RbScTe2 (P63/mmc, No. 194) by BEEF-vdW -> formation energy -1.25 eV per atom
CsLiZnTe2 (I-4m2, No. 119) by DFT-r2SCAN -> formation energy -1.06 eV per atom
NaBaOH (P4/nmm, No. 129) by SevenNet-l3i5 (machine-learned potential) -> formation energy -1.27 eV per atom
Au2HgGeS2Te2 (C2, No. 5) by DFT-HSE06 -> formation energy -0.17 eV per atom